r2SCAN+rVV10 with HSE06 band edges gives B incorporated on the Si sublattice in Cl2SiTb2 in P-3m1 (at the allowed chemical potentials that minimize its formation energy) a formation energy with the Fermi level at midgap of 1.20 eV.
r2SCAN+rVV10 with HSE06 band edges predicts that Tm incorporated on the Cd sublattice in K2NiF4-type rubidium tetrachlorocadmate (at the allowed chemical potentials that minimize its formation energy) (remark: further charges may be stable) has a formation energy with the Fermi level at midgap of -0.44 eV.